Computed values

Task: estimate the PET-MAD-S 1.6 (machine-learned potential) result for monoclinic MgAl2Se2Te2 in C2.
Answer: bulk modulus B 34 GPa

Task: estimate the vdW-DF3-opt2 result for cubic SbTe in Fm-3m (on the lattice of AsTe).
Answer: N(E) within ~0.2 eV of EF 0.501 states/eV per atom and average Fermi velocity 15.53 10⁵ m/s

In the lab, HgS (F-43m) shows a formation enthalpy of -53.56 kJ/mol (black, 298 K).
Q: What does DFT-LDA give for beta-HgS?
A: The formation enthalpy is -0.45 eV atom⁻¹.

Q: What does HSE give for Pb2SnS3 in Amm2 (-1.5% uniaxial strain along [001])?
A: The calculated energy band gap is 1.24 eV.

Q: What does PET-OMAD-S+D3(BJ) (machine-learned potential) give for monoclinic TaNb2VO10 in Cm (at 2 GPa)?
A: The volume is 12.5 Å^3/atom.

Task: estimate the r²SCAN result for tetragonal Sn3SeTe2 in I4/mmm.
Answer: formation enthalpy -0.29 eV atom⁻¹

Task: estimate the GGA-PBEsol result for tetragonal CaCuAsF in P4/nmm (-0.5% uniaxial strain along [100]).
Answer: N(E) within ~0.2 eV of EF 0.367 states/eV per atom, strain energy per atom 0.017 meV/atom and uniaxial stress σ (positive in tension) -0.359 GPa

Q: What does r²SCAN give for monoclinic PtPdNi2SiGe3 in Pm (-2.4% uniaxial strain along [001])?
A: The lattice constant a is 5.540 Å, the cell length b is 3.551 Å, the length of lattice vector c is 5.840 Å, the volumetric mass density is 9.611 g/cc, the average nearest-neighbour interatomic distance is 2.363 Å and the shortest Ge–neighbor distance in the first coordination shell is 2.317 Å.

Task: estimate the GGA-PBEsol result for monoclinic Ni8As2P in C2/m (remark: without LO-TO splitting).
Answer: highest optical phonon frequency at Γ 401 cm⁻¹

Task: estimate the PET-MAD-S 1.6 (machine-learned potential) result for K2CdSiTe4 in Fmm2.
Answer: Hill-averaged shear modulus GH 11.61 GPa, Hill-averaged Young's modulus 29.01 GPa, maximum phonon frequency at Γ (simulation cell) 373.9 cm⁻¹, energy relative to the I-42m ordering with 100% unlike pairs 29.23 meV/atom, Poisson's ratio (Hill) 0.249 and longitudinal wave speed cL in a polycrystal 2.753 km s⁻¹

Task: estimate the r²SCAN result for orthorhombic LaYScGaC in Pmmm (-0.8% biaxial strain in the (001) plane).
Answer: maximum distance from Sc to its first-shell neighbors 2.252 Å and out-of-plane strain ε⊥ for the (001) orientation 0.426 %

Q: What does PBE0 give for monoclinic YSc6InN8 in C2/m?
A: The calculated lowest direct band-gap energy E_dir is 2.138 eV.